DFT results

crystal, space group, case, functional, remark, calculated band gap [eV]
ordered In0.4Al0.6As0.2P0.8, "R3m, no. 160", ε_biax = +1.6% in the (0001) plane, r²SCAN, -, 1.3
V7Mo2, "C2/m, no. 12", at 2 gigapascals, r²SCAN, -, 0.0
C2Cl4N3P, "Cmcm, no. 63", ε_biax = -0.75% in the (010) plane, HISS, -, 5.5
Mn2Rh5Cu, I4/mmm, at 16 GPa, r2SCAN-L, not the ground state, 0.0
Mg6ZnGa2, "P-62m, no. 189", -, LDA, -, 0.0
Co3Ni3GeSi5, Pmm2, -, GGA-PBEsol, -, 0.0
Au7Si2, "P-3m1, no. 164", -, HSE, -, 0.0
BaRh3Zn2, "P6/mmm, no. 191", -, GGA-PBEsol, -, 0.0